Simulation summary

## zinc-blende gallium(III) arsenide, pair made of an O-on-As substitution and H at an interstitial site, charge +1, spin 1/2, about Cs symmetry, nucleus: As with 4 Ga at 2.45 Å, 6.09 Å from the atom with the most spin, mean of 2 alike
r2SCAN on HSE06 geometries results
remark: this charge is never the stable one; the sign means little, as η is near 1
⁷⁵As nuclear quadrupole coupling constant: -3.65 MHz